Computed values

When an In atom (bonded to 3 C, and to O of the surface) of intact adsorbed (3-dimethylaminopropyl)dimethylindium on a-InGaZnO4 (6.9 OH/nm²) (adsorbate coverage of 0.86 per nm²) is calculated with r2SCAN+rVV10 (remark: one small patch, and a learned potential made the glass; the surface is metastable, as it has a lower form; partly dissociated, with a bond stretched by over 18%; a bond of the surface opens), the shortest In–C bond length is 2.18 Å, the longest In–C bond length is 2.21 Å, the d(In–O_surf) is 2.26 Å and the height h above the top non-H atom of the adsorbate-free slab is 2.0 Å. When an In atom (bonded to 3 C, and to O of the surface) of intact adsorbed InMe3 on clean m-ZrO2(-111) (adsorbate coverage of 0.75 per nm²) is calculated with r2SCAN+rVV10, the shortest In–C bond length is 2.16 Å, the longest In–C bond length is 2.27 Å, the d(In–O_surf) is 2.18 Å and the height h above the top non-H atom of the adsorbate-free slab is 2.0 Å.